First-principles data

bare Mo(110), surface Mo atom (bonded to 10 Mo, and to C of the adsorbate; level with the adsorbate-free surface's top heavy atom; one of 4 alike) beside reacted HfCp2Me2 (split into C11H13Hf (on Mo) and CH3 (on Mo)), coverage 0.89 per nm² | r²SCAN on r²SCAN+rVV10 geometries (remark: other products may be lower) | Bader charge of Mo (ground state): 0.12 e | Bader charge of Mo (with the core hole, counting its charge): -0.31 e | range of the initial-state Mo 3d5/2 shifts over the like atoms (highest less lowest): 0.10 eV